Calculated properties

DFT (r2SCAN) run on HfNiRhIn (space group F-43m, cubic) finished: shear modulus μ = 56.0 GPa, Young's modulus = 152 GPa, Poisson's ratio = 0.35, density ρ = 11.8 g/cm^3, bulk modulus −V(∂P/∂V) = 173 GPa, universal anisotropy index A^U = 1.2
DFT (r2SCAN) run on Ti4Mo3 (space group C2/m, monoclinic) finished: shear modulus μ = 49.5 GPa, Young's modulus = 135 GPa, Poisson's ratio = 0.36, density ρ = 7.07 g/cm^3, bulk modulus −V(∂P/∂V) = 166 GPa, universal anisotropy index A^U = 1.6